Calculated properties

We ran PW91 on NiRe3 (P6_3/mmc) and found that its computed band gap is 0.00 eV.